Simulation summary

* Sc₄C₃ (space group No. 220), wavelength: 850, thickness: 800, diameter: 10, bias: 2.8, gap: HSE06, bands: hse06, electron mobility: 120: a device simulation on DFT inputs (remark: with an input set by hand) electron mobility (μe) in the PD 120.0 cm² V⁻¹ s⁻¹
* Hg₈Bi (space group No. 139), (100) facet: r²SCAN+rVV10 (remark: perhaps lowered by a distortion) surface energy σ 0.39 J/m2
* CuCo2(PO4)2 (space group P-1): r²SCAN+U B0 96 GPa
* platinum (space group No. 225): time-dependent r²SCAN energy of the dominant peak in the electron energy-loss spectrum from time-dependent DFT 33.9 eV
* quadruple perovskite SrCu₃Sn₄O₁₂: r²SCAN+U B0 199 GPa
* Y₂CoAl₈ (space group No. 123), (112) facet, spin-unpolarized: r2SCAN work function Φ 4.01 eV
* GaAlSnTe (space group No. 9): r²SCAN+rVV10 formation enthalpy -0.15 eV/atom
* Tb₂Fe₃Si₅ (space group No. 128): r²SCAN+DMFT at 600 K with a fixed double counting (remark: 4f levels left out) DMFT luminous transmittance of a 10 nm thick metallic film 22 %, band gap in the paramagnetic state (DMFT optics) 0.0 eV, conductivity spectral weight from 0 to 0.5 eV in DMFT, normalised to its band-theory value 92 %, absorption coefficient at a wavelength of 5000 nm from dynamical mean-field theory 15.8 per μm, DMFT-calculated reflectivity R at λ = 5000 nm 74 %, flat-surface solar absorptivity calculated by DMFT 49.4 %
* Cu₂Ga₂TeS₃ (space group No. 5): r2SCAN net magnetic moment μ 0.00 μB per atom
* ordered Mg₀.₂Zn₀.₈Te (space group No. 82), temperature: 900, bands: hse06, carriers: holes, doping: 19: AMSET without the carriers' screening of phonons (r²SCAN's bands fitted to HSE06's, with spin-orbit coupling) AMSET thermopower at 900 K for 10¹⁹ cm⁻³ hole doping 434 μV/K, maximum p-type power factor at 900 K from AMSET 16.1 μW/(cm K²), AMSET best-axis power factor S²σ at optimal hole doping at 900 K 16.7 μW/(cm K²), thermoelectric power factor (PF) anisotropy ratio, best/worst axis, with hole doping optimized for the best axis (AMSET, T = 900 K) 1.1, peak p-type ZT at 900 K with an assumed lattice thermal conductivity 0.86
* LaPd₂O₄ (space group No. 88), (211) facet: r2SCAN work function Φ 4.58 eV
* NbBr₂Cl₂ (space group No. 71): r²SCAN+rVV10 lattice thermal conductivity along the most conductive direction at 300 K (BTE, r2SCAN) 4.69 W/m·K